BaTc2F11 [No. 140] by r2SCAN shifted to the HSE06 gap → refractive index n (λ → ∞) 2.55, electronic part of the relative permittivity (εel) 6.52, real refractive index (589 nm) 1.43, birefringence in the long-wavelength limit 1.497, refractive-index anisotropy at 589 nm 0.402, energy at which direct absorption first reaches 1 per micrometre 0.64 eV
C32H30N10O4S2 [P-1] by r2SCAN+rVV10 shifted to the HSE06 gap → refractive index n (λ → ∞) 1.84, electronic part of the relative permittivity (εel) 3.38, real refractive index (589 nm) 1.92, birefringence in the long-wavelength limit 0.304, refractive-index anisotropy at 589 nm 0.376, Abbe no. 13
NpBr4F [No. 87] by r2SCAN+rVV10 shifted to the HSE06 gap → refractive index n (λ → ∞) 2.16, electronic part of the relative permittivity (εel) 4.68, real refractive index (589 nm) 2.63, birefringence in the long-wavelength limit 0.596, refractive-index anisotropy at 589 nm 1.249, energy at which direct absorption first reaches 1 per micrometre 1.83 eV
Rb2NaYbF6 [No. 148] by r2SCAN shifted to the HSE06 gap → refractive index n (λ → ∞) 1.38, electronic part of the relative permittivity (εel) 1.90, real refractive index (589 nm) 1.38, birefringence in the long-wavelength limit 0.001, refractive-index anisotropy at 589 nm 0.001, Abbe no. 170
alpha-beryllium dibromide by r2SCAN+rVV10 shifted to the HSE06 gap → refractive index n (λ → ∞) 1.79, electronic part of the relative permittivity (εel) 3.20, real refractive index (589 nm) 1.81, birefringence in the long-wavelength limit 0.056, refractive-index anisotropy at 589 nm 0.059, Abbe no. 43
K2BiInS4 [No. 10] by r2SCAN shifted to the HSE06 gap+SOC → refractive index n (λ → ∞) 2.57, electronic part of the relative permittivity (εel) 6.60, real refractive index (589 nm) 2.86, birefringence in the long-wavelength limit 0.230, refractive-index anisotropy at 589 nm 0.343, energy at which direct absorption first reaches 1 per micrometre 2.49 eV
K6H3ClF2 [No. 12] by r2SCAN shifted to the HSE06 gap → refractive index n (λ → ∞) 1.52, electronic part of the relative permittivity (εel) 2.30, real refractive index (589 nm) 1.54, birefringence in the long-wavelength limit 0.007, refractive-index anisotropy at 589 nm 0.009, Abbe no. 29
C6H6Cl2FeN2S2 [C2/c] by r2SCAN+rVV10 shifted to the HSE06 gap → refractive index n (λ → ∞) 1.84, electronic part of the relative permittivity (εel) 3.40, real refractive index (589 nm) 1.89, birefringence in the long-wavelength limit 0.290, refractive-index anisotropy at 589 nm 0.333, Abbe no. 24
C13H9NO6 [P-1] by r2SCAN+rVV10 shifted to the HSE06 gap → refractive index n (λ → ∞) 1.95, electronic part of the relative permittivity (εel) 3.82, real refractive index (589 nm) 2.14, birefringence in the long-wavelength limit 0.824, refractive-index anisotropy at 589 nm 1.144, energy at which direct absorption first reaches 1 per micrometre 3.01 eV
Au3SnP7 [No. 11] by r2SCAN shifted to the HSE06 gap → refractive index n (λ → ∞) 4.18, electronic part of the relative permittivity (εel) 17.5, real refractive index (589 nm) 4.89, birefringence in the long-wavelength limit 0.276, refractive-index anisotropy at 589 nm 0.844, energy at which direct absorption first reaches 1 per micrometre 1.06 eV
C9H8N2O7 [No. 43] by r2SCAN+rVV10 shifted to the HSE06 gap → refractive index n (λ → ∞) 1.65, electronic part of the relative permittivity (εel) 2.71, real refractive index (589 nm) 1.67, birefringence in the long-wavelength limit 0.113, refractive-index anisotropy at 589 nm 0.123, Abbe no. 51
Sr2TeI2 [No. 164] by r2SCAN+rVV10 shifted to the HSE06 gap → refractive index n (λ → ∞) 2.04, electronic part of the relative permittivity (εel) 4.15, real refractive index (589 nm) 2.12, birefringence in the long-wavelength limit 0.019, refractive-index anisotropy at 589 nm 0.027, Abbe no. 16